Calculated properties

* Sc2ZnGe2 in P4/mbm: DFT-r2SCAN (remark: metallic, and in good metals electrons carry most of the heat) B/G ratio 1.57, longitudinal sound velocity v_L 5.64 km/s, transverse sound velocity 3.31 km/s, average elastic wave velocity v_m 3.67 km/s, θ_D 416 K, minimum phonon thermal conductivity 0.99 W/mK
* CaMg2Cu in Cmcm: DFT-r2SCAN interband imaginary permittivity ε″ at 0.5 eV 94, interband imaginary permittivity ε″ at 0.75 eV 46, interband imaginary permittivity ε″ at 1 eV 37, interband imaginary permittivity ε″ at 1.25 eV 19, interband imaginary permittivity ε″ at 1.5 eV 11, interband imaginary permittivity ε″ at 2 eV 13
* La6Ag3N2 in I4/mmm: DFT-r2SCAN lanthanum 5d occupation number per atom 1.9, band center ε_5d − E_F of occupied La states -1.85 eV, lanthanum 4f occupation number per atom 0.2, band center ε_4f − E_F of occupied La states -2.21 eV, silver 4d occupation number per atom 9.7, band center ε_4d − E_F of occupied Ag states -5.11 eV
* NaLi3BaB6O12 in R-3: DFT-r2SCAN heat of formation -2.66 eV per atom
* V2P4S13 in P-1: r2SCAN+rVV10 m_h* (10° from b) 3.6 m₀, m* of holes at 19° from the normal to (100) 16 m₀
* Y3Mg3RhPtCu in P-6: DFT-r2SCAN copper 3d occupation number per atom 9.8, band center ε_3d − E_F of occupied Cu states -3.28 eV
* rankinite (Ca3Si2O7): r2SCAN shifted to the HSE06 gap photon energy at which the direct absorption coefficient reaches 1 μm⁻¹ 6.68 eV, calculated optical absorption onset relative to E_g 0.51 eV, photon energy at which the direct absorption coefficient reaches 10 μm⁻¹ 7.55 eV, α_direct at λ = 589 nm 0.00 per μm, ideal solar conversion efficiency of a 0.5 micron thick PV cell without phonon-assisted absorption 0.0 %
* Cs2LiTiCl6 in Immm: r2SCAN+U+rVV10 a-axis electron effective mass 2.0 m₀, m_e* along b 4.7 m₀, effective mass of electrons along the crystallographic c axis 16 m₀
* NbMnB in P-62m: DFT-r2SCAN shortest Mn–B distance 2.15 Å, shortest Nb–B distance 2.40 Å
* ScCu2P2 in P-3m1: DFT-r2SCAN average atomic basin volume of scandium from Bader analysis 10.5 Å³, average atomic basin volume of copper from Bader analysis 12.5 Å³, average atomic basin volume of phosphorus from Bader analysis 20.8 Å³
* KNaWCl6 in P-31c: r2SCAN+U+rVV10 ab-plane effective electron mass 3.1 m₀, effective mass of electrons along the crystallographic c axis 3.0 m₀
* MnNi5Rh4 in C2/m: DFT-r2SCAN shortest Ni–Rh distance 2.50 Å, shortest Mn–Ni distance 2.60 Å